First-principles data

- diffusion of the Ni self-interstitial along the Σ5 (210)[001] symmetric tilt grain boundary in fluorite NiSi2: DFT (r2SCAN) (remark: not checked against measurements) point-defect segregation energy from bulk NiSi$_2$ (negative if exothermic) -2.50 eV
- diffusion of the Ni self-interstitial along the coincidence interface of Si-terminated NiSi2(111) with Si-terminated 3C-SiC(111), 9:13 supercell match, relative rotation 13.9°, with the strain (2.9% and 2.9%) applied to SiC: DFT (PBEsol) (remark: the same calculation in r2SCAN missed its lab check; an idealized interface; the defect's lowest form includes an antisite, and might come apart) point-defect segregation energy from bulk NiSi$_2$ (negative if exothermic) -1.49 eV